1. ordered BeTe0.25S0.75 (Pm, #6): LDA mean electron mass 0.39 electron masses